Computed values

At the GGA-PBEsol level, C$_{\mathrm{N}}$ (site 5 of 8) in Ge$_3$N$_8$Si$_3$ (space group No. 6) (12.5% C-doped) shows a total spin magnetic moment of the cell of 1 μ_B and a highest spin magnetic moment among all atomic sites of 0.373 μ_B.
According to GGA-PBEsol, Ge$_{\mathrm{P}}$ in IPZn$_2$ (space group No. 160) (1 out of 7) (remark: doubtful: the moment doesn't fit the electron count, so bands are partly filled on this k-mesh) has a total spin magnetic moment of the cell of 0.546 μ_B and a highest spin magnetic moment among all atomic sites of 0.042 μ_B.
At the GGA-PBEsol level, neutral V$_{\mathrm{Si}}$ in Mn$_2$MoSi (space group No. 225) (32-atom host supercell) shows a total spin magnetic moment of the cell of 3.757 μ_B and a highest spin magnetic moment among all atomic sites of 0.369 μ_B.
According to r²SCAN, Al$_{\mathrm{Mg}}$ (next to 1 S and 3 Te) in Mg$_3$S$_2$Te (space group No. 156) (1 out of 12) (remark: doubtful) has a total spin magnetic moment of the cell of 0.222 μ_B and a highest spin magnetic moment among all atomic sites of 0.025 μ_B.